DFT results

formula & symmetry & theory & result \\
\hline
NaCd2AlTe4 & I-42m, tetragonal & HSE06 & volume 35 Å³/atom \\
Pt7Ge & Fm-3m & r²SCAN & lattice parameter a 7.881 Å; mass per unit volume 19.51 g cm⁻³; nearest-neighbor distance averaged over all atoms 2.786 Å; d_min(Ge–first shell) 2.786 Å; longest Ge bond length in the first coordination shell 2.786 Å \\